Crystal & Method & Result \\
\hline
phosphorus replacing silicon at site 1 (surrounded by 3 Ge and 1 Si) in atomic layer 2 of sample 4 of an amorphous Ti$_{0.50}$(Si,Ge)0.50 contact on Si$_{0.5}$Ge$_{0.5}$ & r²SCAN (VASP, relaxed) & dopant segregation energy referenced to the bulk -0.567 eV; Φ$_{Bn}$ shift -0.202 eV; dopant-induced volume change 0.200 Å^3 \\
selenium impurity occupying germanium site 3 in plane 5, surrounded by 1 Ge and 3 Si, at an amorphous Ti$_{0.33}$(Si,Ge)0.67 contact on Si$_{0.5}$Ge$_{0.5}$ (sample 4) & r²SCAN (VASP, relaxed) & dopant segregation energy referenced to the bulk -0.134 eV; Φ$_{Bn}$ shift -0.373 eV; dopant-induced volume change 6.44 Å^3 \\
selenium dopant replacing silicon at film site 9, next to 5 Ti and 1 Si atoms, in sample 10 of an amorphous Ti$_{0.50}$Si$_{0.50}$ contact to silicon & r²SCAN (VASP, relaxed) & dopant segregation energy referenced to the bulk -1.65 eV; Φ$_{Bn}$ shift -0.0263 eV; dopant-induced volume change 1.62 Å^3 \\
As-on-Si defect in atomic layer 2 (site 4, next to 4 Si atoms) of the Si/amorphous Mo$_{0.33}$Si$_{0.67}$ junction, sample 2 & r²SCAN (VASP, relaxed) & dopant segregation energy referenced to the bulk -0.82 eV; Φ$_{Bn}$ shift -0.133 eV; dopant-induced volume change 5.36 Å^3 \\
boron dopant replacing silicon at film site 7, next to 6 Ti and 2 Si atoms, in sample 8 of an amorphous Ti$_{0.50}$Si$_{0.50}$ contact to silicon & HSE06 + SOC & dopant segregation energy referenced to the bulk -0.777 eV; Φ$_{Bn}$ shift -0.0968 eV \\
Sn for Si in plane 4 (site 1, with 4 Si as neighbours) at a contact of amorphous Pt0.50Si0.50 on Si, sample 3 & r²SCAN (VASP, relaxed) & dopant segregation energy referenced to the bulk 0.0281 eV; Φ$_{Bn}$ shift -0.0218 eV; dopant-induced volume change 7.18 Å^3 \\
Si-site Ga impurity in the amorphous overlayer of Ti$_{0.33}$(Si,Ge)0.67/Si$_{0.5}$Ge$_{0.5}$ contact sample #3 (site #2, neighbors Ti ×2, Ge ×3, Si ×1) & r²SCAN (VASP, relaxed) & dopant segregation energy referenced to the bulk -0.729 eV; Φ$_{Bn}$ shift 0.0895 eV; dopant-induced volume change 3.04 Å^3 \\
C for Ge in the film (site 1, with 4 Ti, 2 Ge and 1 Si as neighbours) at a contact of amorphous Ti0.50(Si,Ge)0.50 on Si0.5Ge0.5, sample 22 & PET-MAD (a learned potential, unrelaxed) & dopant segregation energy referenced to the bulk -0.338 eV \\
As for Si in the film (site 8, with 5 Ti, 2 Ge and 2 Si as neighbours) at a contact of amorphous Ti0.50(Si,Ge)0.50 on Si0.5Ge0.5, sample 15 & r²SCAN (VASP, relaxed) & dopant segregation energy referenced to the bulk -0.632 eV; Φ$_{Bn}$ shift -0.081 eV; dopant-induced volume change 3.40 Å^3 \\
substitutional S on Si site 5 (6 Ti and 2 Si neighbours) in plane 1 of the a-Ti$_{0.50}$Si$_{0.50}$/Si contact (wide sample 8) & r²SCAN (VASP, relaxed) & dopant segregation energy referenced to the bulk -2.35 eV; Φ$_{Bn}$ shift 0.00375 eV; dopant-induced volume change 7.99 Å^3 \\
antimony dopant replacing silicon at film site 1, next to 1 Ti and 4 Si atoms, in sample 21 of an amorphous Ti$_{0.50}$Si$_{0.50}$ contact to silicon & PET-MAD (a learned potential, unrelaxed) & dopant segregation energy referenced to the bulk -0.151 eV \\
Sn-on-Si defect in atomic layer 4 (site 1, next to 4 Si atoms) of the Si/amorphous Mo$_{0.33}$Si$_{0.67}$ junction, sample 2 & r²SCAN (VASP, relaxed) & dopant segregation energy referenced to the bulk -0.0577 eV; Φ$_{Bn}$ shift -0.137 eV; dopant-induced volume change 9.37 Å^3 \\
interstitial P in the amorphous film of an a-Ti$_{0.50}$Si$_{0.50}$/Si contact (site 3, 1 Ti and 6 Si neighbors, sample 22) & PET-MAD (a learned potential, unrelaxed) & dopant segregation energy referenced to the bulk 2.21 eV \\
tin dopant replacing silicon at film site 8, next to 8 Ti and 1 Si atoms, in sample 2 of an amorphous Ti$_{0.62}$Si$_{0.38}$ contact to silicon & PET-MAD (a learned potential, unrelaxed) & dopant segregation energy referenced to the bulk 0.87 eV \\
As-on-Si defect in atomic layer 2 (site 1, next to 4 Si atoms) of the Si/amorphous Ti$_{0.50}$Si$_{0.50}$ junction, sample 1 & PET-MAD (a learned potential, unrelaxed) & dopant segregation energy referenced to the bulk -0.154 eV \\
a-Ti$_{0.62}$(Si,Ge)0.38/Si$_{0.5}$Ge$_{0.5}$ contact sample 1 with interstitial Sb in the film (site 3, neighbors: 3 Ti, 3 Ge, 3 Si) & r²SCAN (VASP, relaxed) & dopant segregation energy referenced to the bulk -0.581 eV; Φ$_{Bn}$ shift -0.0871 eV; dopant-induced volume change 12.5 Å^3 \\